cubic CdZnGa4O8 (cadmium zinc gallium oxide) (F-43m), -3.6% (110) biaxial strain by GFN1-xTB (tight binding) -> volume 11.5 Å³/atom
hexagonal Nd3Fe4Ni9B2 (neodymium iron nickel boride) (P6/mmm) by DFT (PBE) -> volume 13.6 Å³/atom